Calculated properties

| compound | space group | case | functional | remark | result |
|---|---|---|---|---|---|
| Y$_2$OS$_2$ | P2$_1$/c, monoclinic | phosphorus atom occupying a sulfur lattice site (P$_\text{S}$) (5-fold site), 1-in-16 replacement | r2SCAN | - | M$_{tot}$ per cell 1 Bohr magnetons; maximum spin magnetic moment on a single atom 0.519 Bohr magnetons |
| SnC$_2$O$_4$ (stannous oxalate) | C2/c, monoclinic | arsenic atom occupying a tin lattice site (As$_\text{Sn}$), 1-in-6 replacement | r2SCAN+rVV10 | - | M$_{tot}$ per cell 1 Bohr magnetons; maximum spin magnetic moment on a single atom 0.056 Bohr magnetons |
| InGaS$_3$ | P6$_1$, hexagonal | cadmium atom occupying an indium lattice site (Cd$_\text{In}$), 1-in-6 replacement | PBEsol | - | M$_{tot}$ per cell 1 Bohr magnetons; maximum spin magnetic moment on a single atom 0.199 Bohr magnetons |
| SbSI (antimony sulfide iodide) | C2/m, monoclinic | tellurium atom occupying an iodine lattice site (Te$_\text{I}$), 1-in-12 replacement | OFR2 | - | M$_{tot}$ per cell 0.942 Bohr magnetons; maximum spin magnetic moment on a single atom 0.319 Bohr magnetons |
| HPN$_2$ | P2$_1$2$_1$2$_1$, orthorhombic | neutral nitrogen vacancy (V$_\text{N}$) (2-fold site), 32-atom simulation cell | mBEEF | - | M$_{tot}$ per cell 1 Bohr magnetons; maximum spin magnetic moment on a single atom 0.225 Bohr magnetons |
| IrN2 | P21/c | Cr substituting for Ir, 1 in 16 | r2SCAN+rVV10 | doubtful: the moment doesn't fit the electron count, so bands are partly filled on this k-mesh | M$_{tot}$ per cell 2.708 Bohr magnetons; maximum spin magnetic moment on a single atom 2.275 Bohr magnetons |
| CaHfV$_2$O$_8$ | I$\bar{4}$m2, tetragonal | neutral oxygen vacancy (Vac$_\text{O}$) (site 1 of 2), 36-atom simulation cell | r2SCAN | - | M$_{tot}$ per cell 2 Bohr magnetons; maximum spin magnetic moment on a single atom 1.601 Bohr magnetons |
| Ra2AuInO4 | P4/mmm | Pb substituting for Au, 1 in 4 | HSE06 | - | M$_{tot}$ per cell 1 Bohr magnetons; maximum spin magnetic moment on a single atom 0.211 Bohr magnetons |
| SnTeS$_4$ | Pmn2$_1$, orthorhombic | indium atom occupying a tellurium lattice site (In$_\text{Te}$), 1-in-4 replacement | rVV10 | doubtful: the moment doesn't fit the electron count, so bands are partly filled on this k-mesh | M$_{tot}$ per cell 0.550 Bohr magnetons; maximum spin magnetic moment on a single atom 0.060 Bohr magnetons |
| GeS$_2$ (germanium(IV) sulfide) | I$\bar{4}$2d, tetragonal | palladium atom occupying a germanium lattice site (Pd$_\text{Ge}$), 1-in-10 replacement | r2SCAN+rVV10 | - | M$_{tot}$ per cell 2 Bohr magnetons; maximum spin magnetic moment on a single atom 0.520 Bohr magnetons |
| Sr2MgS3 | P-3m1 | neutral Cu interstitial, 24-atom cell | DD-RSH-CAM | doubtful | M$_{tot}$ per cell 0.500 Bohr magnetons; maximum spin magnetic moment on a single atom 0.017 Bohr magnetons |
| NaLa$_2$TaO$_6$ | R3, rhombohedral | neutral lanthanum vacancy (V$_\text{La}$) (site 1 of 2), 30-atom simulation cell | vdW-DF-cx | - | M$_{tot}$ per cell 3 Bohr magnetons |
| VIn7Se8 | Pm | middle pair | r2SCAN+D3(BJ)-ATM | - | M$_{tot}$ per cell 4 Bohr magnetons; maximum spin magnetic moment on a single atom 2.030 Bohr magnetons; pair association energy (negative favors association) 0.068 eV |
| CdC2O4 | P21/c | B substituting for C, 1 in 8 | r2SCAN+D4 | - | M$_{tot}$ per cell 1 Bohr magnetons; maximum spin magnetic moment on a single atom 0.126 Bohr magnetons |
| MgZn$_3$Sn$_2$O$_8$ | Imm2, orthorhombic | neutral zinc vacancy (V$_\text{Zn}$) (6-fold site), 28-atom simulation cell | SOGGA11 | doubtful: the moment doesn't fit the electron count, so bands are partly filled on this k-mesh | M$_{tot}$ per cell 1.5 Bohr magnetons; maximum spin magnetic moment on a single atom 0.262 Bohr magnetons |
| stibnite antimony sulfide | - | nickel atom occupying an antimony lattice site (Ni$_\text{Sb}$) (5-fold site), 1-in-16 replacement | PBEsol+SOC | - | M$_{tot}$ per cell 1.002 Bohr magnetons; maximum spin magnetic moment on a single atom 0.504 Bohr magnetons; maximum magnitude of the site-projected orbital moment 0.056 Bohr magnetons |
| Cd$_3$Zn$_5$Te$_8$ | Pmm2, orthorhombic | neutral antisite zinc on the tellurium sublattice (Zn$_\text{Te}$) (site 2 of 6), 32-atom simulation cell | DD-RSH-CAM | doubtful | M$_{tot}$ per cell 2 Bohr magnetons |
| tetragonal sodium thioantimonate | P$\bar{4}$2$_1$c, tetragonal | neutral antimony vacancy (V$_\text{Sb}$), 32-atom simulation cell | SCAN+rVV10 | - | M$_{tot}$ per cell 2.997 Bohr magnetons; maximum spin magnetic moment on a single atom 0.409 Bohr magnetons |
| SrY$_2$Te$_4$ | Cmcm, orthorhombic | bismuth atom occupying a tellurium lattice site (Bi$_\text{Te}$) (next to 4 Y), 1-in-16 replacement | r2SCAN+rVV10 | - | M$_{tot}$ per cell 1 Bohr magnetons; maximum spin magnetic moment on a single atom 0.429 Bohr magnetons |
| Rb$_2$LiTiCl$_6$ | P$\bar{3}$m1, trigonal | neutral rubidium interstitial (Rb$_\text{i}$), 30-atom simulation cell | r2SCAN+D3(BJ) | - | M$_{tot}$ per cell 4 Bohr magnetons; maximum spin magnetic moment on a single atom 1.109 Bohr magnetons |
| Sr$_2$AlNbO$_6$ (strontium aluminum niobate) | Fm$\bar{3}$m, cubic | germanium atom occupying an aluminum lattice site (Ge$_\text{Al}$), 1-in-4 replacement | HSE06 | doubtful | M$_{tot}$ per cell 0.500 Bohr magnetons; maximum spin magnetic moment on a single atom 0.172 Bohr magnetons |
| HfZrS$_3$Te | P2/m, monoclinic | antimony atom occupying a hafnium lattice site (Sb$_\text{Hf}$) (4-fold site), 1-in-4 replacement | HSE06+D3(BJ) | doubtful | M$_{tot}$ per cell 0.000 Bohr magnetons; maximum spin magnetic moment on a single atom 0.000 Bohr magnetons |
| NiC$_4$N$_6$ (nickel(II) dicyanamide) | P4$_2$/mnm, tetragonal | antimony atom occupying a nickel lattice site (Sb$_\text{Ni}$), 1-in-4 replacement | PBEsol | - | M$_{tot}$ per cell 5 Bohr magnetons; maximum spin magnetic moment on a single atom 1.479 Bohr magnetons |
| Al$_4$CO$_4$ (aluminum tetraoxycarbide) | Cmc2$_1$, orthorhombic | niobium atom occupying an aluminum lattice site (Nb$_\text{Al}$) (site 3 of 3), with 4.17% niobium | PBEsol | - | M$_{tot}$ per cell 2 Bohr magnetons |